Calculated properties

When NbRhPtZn (#119) is calculated with DFT (PBEsol), the near-Fermi-level density of states (DOS, window half-width ≈ 0.2 eV) is 0.423 states/eV per atom, the average v<sub>F</sub> is 3.336 10⁵ m/s, the modulus of rigidity (Hill average) is 80.34 GPa, the VRH-averaged elastic modulus E is 216.4 GPa, the stiffness matrix element C11 is 282.6 GPa and the stiffness matrix element C12 is 222.9 GPa.